## TaVGeC in P-3m1, trigonal
r2SCAN results
shear modulus: 104 GPa
Young's modulus E: 267 GPa

## HoMn6Sn6 in P6/mmm
r2SCAN results
shear modulus: 50 GPa
Young's modulus E: 119 GPa